First-principles data

SnGeTe₂Se₂, two-dimensional crystal / DFT (PBE) (remark: doubtful: it includes the strain energy of another functional's geometry) / E_f -0.06 eV/atom
zirconium tantalum tin sulfide ZrTaSnS₆, two-dimensional crystal / DFT (PBE) / E_f -0.95 eV/atom